Simulation summary

Calculations on InGaN2 (P3m1) with DFT-PBEsol yield a G_H of 71.28 GPa, a Young's modulus E in the Hill approximation of 185.2 GPa, a single-crystal elastic constant C11 of 248.2 GPa, a single-crystal elastic constant C12 of 105.7 GPa and a single-crystal elastic constant C13 of 91.82 GPa.

With DFT-PBE, we obtain for TiZnO3 (Pm-3m, no. 221) (at 3 GPa) a G_H of 66.00 GPa, a Young's modulus E in the Hill approximation of 177.6 GPa, a single-crystal elastic constant C11 of 315.9 GPa, a single-crystal elastic constant C12 of 129.0 GPa and a single-crystal elastic constant C44 of 52.12 GPa.

With MACE-MPA-0 (machine-learned potential), we obtain for GdNiAl3 (I4mm) a G_H of 50.05 GPa, a Young's modulus E in the Hill approximation of 125.3 GPa, a single-crystal elastic constant C11 of 145.6 GPa, a single-crystal elastic constant C12 of 37.32 GPa, a single-crystal elastic constant C13 of 59.69 GPa and a single-crystal elastic constant C33 of 156.6 GPa.

Calculations on AlGaInSb3 (P3m1, no. 156) with r2SCAN+D3(BJ) yield a G_H of 26.84 GPa, a Young's modulus E in the Hill approximation of 68.57 GPa, a single-crystal elastic constant C11 of 90.15 GPa, a single-crystal elastic constant C12 of 35.51 GPa and a single-crystal elastic constant C13 of 26.81 GPa.

With PET-OMat-S (machine-learned potential), we obtain for SnCo3V3GeSi2 (Pm, no. 6) a G_H of 58.37 GPa, a Young's modulus E in the Hill approximation of 153.5 GPa, a Poisson's ratio from the Hill-averaged bulk and shear moduli of 0.315, an isotropic aggregate V_P of 5.683 km s⁻¹, a polycrystalline transverse sound velocity of 2.956 km s⁻¹ and a Debye temperature from elastic constants of 405.3 K.

With MACE-MPA-0 (machine-learned potential), we obtain for NbCo2Al (P4/mmm) a G_H of 87.23 GPa, a Young's modulus E in the Hill approximation of 228.8 GPa, a single-crystal elastic constant C11 of 299.1 GPa, a single-crystal elastic constant C12 of 116.7 GPa, a single-crystal elastic constant C13 of 164.4 GPa and a single-crystal elastic constant C33 of 350.1 GPa.

With PBE+D4, we obtain for Lu4Sb3P (Pm-3m, no. 221) (remark: doubtful) a G_H of 49.18 GPa, a Young's modulus E in the Hill approximation of 120.4 GPa, a single-crystal elastic constant C11 of 185.2 GPa, a single-crystal elastic constant C12 of 16.25 GPa, a single-crystal elastic constant C44 of 33.69 GPa and a Poisson's ratio from the Hill-averaged bulk and shear moduli of 0.224.

With PET-OMat-S (machine-learned potential), we obtain for ScGaAl2N4 (P-42m) a G_H of 78.59 GPa, a Young's modulus E in the Hill approximation of 203.6 GPa, a single-crystal elastic constant C11 of 233.1 GPa, a single-crystal elastic constant C12 of 128.5 GPa, a single-crystal elastic constant C13 of 133.2 GPa and a single-crystal elastic constant C33 of 237.2 GPa.

With PET-OMat-S (machine-learned potential), we obtain for Ni7PtCo2Fe2 (Pmm2, no. 25) a G_H of 91.18 GPa and a Young's modulus E in the Hill approximation of 236.1 GPa.

With DFT-r2SCAN, we obtain for In3P2As (Imm2, no. 44) a G_H of 32.46 GPa, a Young's modulus E in the Hill approximation of 83.41 GPa, a Poisson's ratio from the Hill-averaged bulk and shear moduli of 0.285, a H_V (empirical estimate) of 4.901 GPa and an isotropic aggregate V_P of 4.645 km s⁻¹.

Calculations on NbTaLi2O6 (Cm, no. 8) with MACE-MPA-0 (machine-learned potential) yield a G_H of 29.91 GPa, a Young's modulus E in the Hill approximation of 83.62 GPa, a Poisson's ratio from the Hill-averaged bulk and shear moduli of 0.398, an isotropic aggregate V_P of 5.958 km s⁻¹, a polycrystalline transverse sound velocity of 2.455 km s⁻¹ and a Debye temperature from elastic constants of 353.2 K.

With SevenNet-l3i5 (machine-learned potential), we obtain for TiSiO4 (Cmmm, no. 65) (same cell size and shape as GeSiO4) a G_H of 125.7 GPa, a Young's modulus E in the Hill approximation of 331.8 GPa, a Poisson's ratio from the Hill-averaged bulk and shear moduli of 0.320, an isotropic aggregate V_P of 10.38 km s⁻¹, a polycrystalline transverse sound velocity of 5.339 km s⁻¹ and a Debye temperature from elastic constants of 862.7 K.

Calculations on HgMgSeTe (Pmm2, no. 25) with PET-MAD-S 1.6 (machine-learned potential) yield a G_H of 10.95 GPa, a Young's modulus E in the Hill approximation of 30.21 GPa, a Poisson's ratio from the Hill-averaged bulk and shear moduli of 0.380, an isotropic aggregate V_P of 3.136 km s⁻¹, a polycrystalline transverse sound velocity of 1.381 km s⁻¹ and a Debye temperature from elastic constants of 147.4 K.

Calculations on In7P6As (Cm, no. 8) with GFN1-xTB (tight binding) yield a G_H of 23.08 GPa, a Young's modulus E in the Hill approximation of 61.96 GPa, a Poisson's ratio from the Hill-averaged bulk and shear moduli of 0.343, a H_V (empirical estimate) of 3.484 GPa, an isotropic aggregate V_P of 4.522 km s⁻¹ and a polycrystalline transverse sound velocity of 2.213 km s⁻¹.

With PET-OMat-S (machine-learned potential), we obtain for Hg4CdS5 (I-4m2, no. 119) a G_H of 17.22 GPa, a Young's modulus E in the Hill approximation of 46.24 GPa, a single-crystal elastic constant C11 of 78.47 GPa, a single-crystal elastic constant C12 of 25.79 GPa, a single-crystal elastic constant C13 of 42.54 GPa and a single-crystal elastic constant C33 of 61.29 GPa.

With MACE-MPA-0 (machine-learned potential), we obtain for CdSc2O4 (Fd-3m) a G_H of 50.41 GPa, a Young's modulus E in the Hill approximation of 134.2 GPa, a single-crystal elastic constant C11 of 171.4 GPa, a single-crystal elastic constant C12 of 112.9 GPa, a single-crystal elastic constant C44 of 72.58 GPa and a Poisson's ratio from the Hill-averaged bulk and shear moduli of 0.331.

With DFT (LDA), we obtain for zinc-blende SnC (F-43m, no. 216) a G_H of 105.2 GPa, a Young's modulus E in the Hill approximation of 254.2 GPa, a single-crystal elastic constant C11 of 237.2 GPa, a single-crystal elastic constant C12 of 99.10 GPa, a single-crystal elastic constant C44 of 139.5 GPa and a Poisson's ratio from the Hill-averaged bulk and shear moduli of 0.208.

With DFT-PBEsol, we obtain for BaCaSn2O6 (P4/mmm) a G_H of 87.61 GPa, a Young's modulus E in the Hill approximation of 221.5 GPa, a single-crystal elastic constant C11 of 296.9 GPa, a single-crystal elastic constant C12 of 91.30 GPa and a single-crystal elastic constant C13 of 82.34 GPa.

Calculations on AlCrNbC (P6_3mc, no. 186) with MACE-MPA-0 (machine-learned potential) yield a G_H of 96.90 GPa, a Young's modulus E in the Hill approximation of 246.2 GPa, a single-crystal elastic constant C11 of 299.2 GPa, a single-crystal elastic constant C12 of 123.8 GPa, a single-crystal elastic constant C13 of 119.1 GPa and a single-crystal elastic constant C33 of 285.5 GPa.

Calculations on WN (P6_3/mmc, no. 194) with PET-OMAD-S (machine-learned potential) yield a G_H of 219.5 GPa, a Young's modulus E in the Hill approximation of 551.6 GPa, an energy relative to the WC-type phase of -85.64 meV atom⁻¹, a Poisson's ratio from the Hill-averaged bulk and shear moduli of 0.256, an isotropic aggregate V_P of 6.382 km s⁻¹ and a polycrystalline transverse sound velocity of 3.652 km s⁻¹. When WN (phase not stated) is measured, the Young's modulus is 390 GPa (single crystal).

With DFT (LDA), we obtain for Sn2SSe (P4/mmm) (on the lattice of Pb2SSe) a G_H of 29.60 GPa, a Young's modulus E in the Hill approximation of 72.76 GPa, a single-crystal elastic constant C11 of 81.95 GPa, a single-crystal elastic constant C12 of 41.78 GPa, a single-crystal elastic constant C13 of 10.16 GPa and a single-crystal elastic constant C33 of 114.9 GPa.

Calculations on ZnMg3O4 (P4/mmm, no. 123) with rigid-ion Morse (force field) yield a G_H of 103.5 GPa, a Young's modulus E in the Hill approximation of 258.8 GPa, a single-crystal elastic constant C11 of 313.5 GPa, a single-crystal elastic constant C12 of 94.86 GPa, a single-crystal elastic constant C13 of 109.4 GPa and a single-crystal elastic constant C33 of 302.0 GPa.

Calculations on GaInLa2O6 (R3, no. 146) with MACE-MPA-0 (machine-learned potential) yield a G_H of 36.48 GPa, a Young's modulus E in the Hill approximation of 99.66 GPa, a single-crystal elastic constant C11 of 196.5 GPa, a single-crystal elastic constant C12 of 116.4 GPa, a single-crystal elastic constant C13 of 84.73 GPa and a single-crystal elastic constant C33 of 164.0 GPa.

Calculations on SnCd4SeTe4 (R3m, no. 160) with PET-OMAD-S (machine-learned potential) yield a G_H of 22.05 GPa, a Young's modulus E in the Hill approximation of 57.83 GPa, a single-crystal elastic constant C11 of 80.33 GPa, a single-crystal elastic constant C12 of 34.23 GPa, a single-crystal elastic constant C13 of 40.24 GPa and a single-crystal elastic constant C33 of 70.27 GPa.

With DFT-PBEsol, we obtain for GaAgCs2F6 (Fm-3m, no. 225) a G_H of 14.01 GPa, a Young's modulus E in the Hill approximation of 38.52 GPa, a single-crystal elastic constant C11 of 65.25 GPa, a single-crystal elastic constant C12 of 44.64 GPa and a single-crystal elastic constant C44 of 17.20 GPa.

With DFT (LDA), we obtain for wurtzite SiGe (P63mc) a G_H of 62.16 GPa, a Young's modulus E in the Hill approximation of 150.3 GPa, a Poisson's ratio from the Hill-averaged bulk and shear moduli of 0.209, a H_V (empirical estimate) of 9.386 GPa and an isotropic aggregate V_P of 6.445 km s⁻¹.

With MACE-MPA-0 (machine-learned potential), we obtain for PbBaGe2O6 (P4/mmm, no. 123) a G_H of 88.34 GPa, a Young's modulus E in the Hill approximation of 223.1 GPa, a single-crystal elastic constant C11 of 219.1 GPa, a single-crystal elastic constant C12 of 123.7 GPa, a single-crystal elastic constant C13 of 123.5 GPa and a single-crystal elastic constant C33 of 231.7 GPa.

Calculations on Mg2AsBr (R3m, no. 160) with PET-MAD-S 1.6 (machine-learned potential) yield a G_H of 12.64 GPa, a Young's modulus E in the Hill approximation of 33.19 GPa, a single-crystal elastic constant C11 of 61.93 GPa, a single-crystal elastic constant C12 of 34.09 GPa, a single-crystal elastic constant C13 of 11.09 GPa and a single-crystal elastic constant C33 of 43.25 GPa.

With MACE-MPA-0 (machine-learned potential), we obtain for Sn2GeSi2 (R3m, no. 160) a G_H of 19.62 GPa, a Young's modulus E in the Hill approximation of 52.69 GPa, a single-crystal elastic constant C11 of 73.46 GPa, a single-crystal elastic constant C12 of 38.03 GPa, a single-crystal elastic constant C13 of 44.14 GPa and a single-crystal elastic constant C33 of 118.5 GPa.

With PBE+D3(BJ), we obtain for Hg3MgS2Te2 (P3m1, no. 156) (remark: doubtful) a G_H of 9.53 GPa, a Young's modulus E in the Hill approximation of 26.87 GPa, a single-crystal elastic constant C11 of 61.69 GPa, a single-crystal elastic constant C12 of 48.96 GPa, a single-crystal elastic constant C13 of 36.42 GPa and a single-crystal elastic constant C33 of 76.65 GPa.

With PET-MAD-S 1.6 (machine-learned potential), we obtain for Ge2SSe (R-3m, no. 166) a G_H of 35.81 GPa, a Young's modulus E in the Hill approximation of 88.96 GPa, a single-crystal elastic constant C11 of 102.9 GPa, a single-crystal elastic constant C12 of 26.95 GPa, a single-crystal elastic constant C13 of 42.63 GPa and a single-crystal elastic constant C33 of 86.69 GPa.

With DFT (LDA), we obtain for Ga3PAs2 (I-4m2, no. 119) a G_H of 49.20 GPa, a Young's modulus E in the Hill approximation of 122.2 GPa, a single-crystal elastic constant C11 of 153.1 GPa, a single-crystal elastic constant C12 of 27.30 GPa and a single-crystal elastic constant C13 of 55.57 GPa.